Calculated properties

Q: What does optB88-vdW//rev-vdW-DF2 give for the surface reaction Al(CH3)2F_ads → Al(CH3)2_ads + F_ads on single-crystal Mo(321) (remark: this method puts whole depositions too far uphill)?
A: The reaction energy with each species adsorbed separately is -0.26 eV.

Task: estimate the RPBE//rev-vdW-DF2 result for the reaction Pt(PF3)* → Pt* + PF3* on Si-terminated PtSi(011) (axes b < a < c) (remark: this method puts whole depositions too far uphill).
Answer: reaction energy with each species adsorbed separately 2.00 eV

Q: What does optB88-vdW//rev-vdW-DF2 give for the surface reaction CO2_ads → CO_ads + O_ads on single-crystal W(110) (remark: not checked against measurements)?
A: The reaction energy with each species adsorbed separately is -1.53 eV.

Task: estimate the r2SCAN+rVV10//rev-vdW-DF2 result for surface decomposition of AlClF* to AlF* + Cl* on the Al termination of Al3Ta(110) (remark: this method puts whole depositions too far uphill).
Answer: reaction energy with each species adsorbed separately 0.79 eV

Task: estimate the r2SCAN+rVV10 result for the reaction O-H* + HfCpCl3 → O-Hf(C5H5)Cl2* + HCl (HfCpCl3 = trichloro(cyclopentadienyl)hafnium) on a-Ta2O5 (4.7 OH/nm²) (supercell area of 1.27 nm²) (remark: not checked against measurements; one patch of a glass that a learned potential made; other bonds change too; the slab has a lower form).
Answer: reaction energy with the products still adsorbed, referenced to the separated reactants -1.29 eV, energy of the separated products relative to the separated reactants -0.77 eV and desorption energy E_des of the gas-phase product 0.53 eV

Q: What does rev-vdW-DF2//r2SCAN+rVV10 give for the reaction Ta(NMe2)5 → Ta(NMe2)4* + NMe2* (Ta(NMe2)5 = pentakis(dimethylamido)tantalum) at a full inhibitor layer of butanethiol (bound by BuSH → C4H9S* + ½ H2; 6.1 per nm²) on clean Cu(111) surface (supercell area of 1.48 nm²) (remark: not checked against measurements; a product has no bond to the surface, and might desorb; a surface atom is drawn up, over an unknown barrier)?
A: The reaction energy with the products still adsorbed, referenced to the separated reactants is 2.23 eV.

Task: estimate the r2SCAN+rVV10 result for the reaction O-H* + HfCp(OMe)3 → O-Hf(C5H5)(OMe)2* + MeOH (HfCp(OMe)3 = (cyclopentadienyl)trimethoxohafnium) on amorphous MoO3 with 4.1 × 10¹⁴ OH/cm² (model of Mo native oxide) (supercell area of 1.46 nm²) (remark: not checked against measurements; one patch of a glass that a learned potential made).
Answer: energy of the separated products relative to the separated reactants -1.09 eV and reaction energy from the separated reactants to the separated products, with the surface annealed -1.32 eV

Task: estimate the r2SCAN+rVV10 result for the ligand transfer O* + PCl3 → O-PCl2* + Cl*, which hands Cl to a top Hf atom (originally bonded to 6 O) on bare m-HfO2(-111) surface (cell area 1.31 nm²) (remark: not checked against measurements; the ligand ends on another atom).
Answer: energy of reaction, separated reactants to product -2.91 eV and minimum ΔE_rxn over the sites sampled (separated reactants → product) -3.03 eV

Task: estimate the rev-vdW-DF2 result for surface decomposition of Si2Cl6* to SiCl2SiCl3* + Cl* on the Si termination of Mo3Si(110) (remark: not checked against measurements).
Answer: reaction energy with each species adsorbed separately -1.39 eV

Task: estimate the optB88-vdW//r2SCAN+rVV10 result for the reaction Hf(NMe2)4 → C8H23HfN4* + H* (by C-H scission, on the surface's metal atoms; Hf(NMe2)4 = tetrakis(dimethylamido)hafnium) on clean TiN(100) (supercell area of 1.16 nm²) (remark: not checked against measurements).
Answer: reaction energy with the products still adsorbed, referenced to the separated reactants -2.57 eV

Q: What does r2SCAN+rVV10//rev-vdW-DF2 give for scission of surface-bound CHCHCHCO into surface-bound CHCHCH and CO on Rh(211) (remark: not checked against measurements; the slab's lower magnetic state isn't used)?
A: The reaction energy with each species adsorbed separately is -0.80 eV.

Q: What does optB88-vdW//rev-vdW-DF2 give for decomposition of surface-bound SiH to H* and Si* on Si-terminated NbSi2 (10-12) (remark: not checked against measurements)?
A: The reaction energy with each species adsorbed separately is -0.05 eV.